[DD-PBE0 on HSE06 geometries] β-SiC, V(Si)-V(C) pair, 3C polytype, charge -1, spin 1/2, about Cs symmetry, nucleus: C with 3 Si at 1.83 Å, with the most spin: isotropic ¹³C hyperfine coupling a = 124 MHz, axial ¹³C hyperfine coupling b (A∥ = a + 2b) = 54.6 MHz, net spin on the atom (in its Voronoi cell) = 0.626 electrons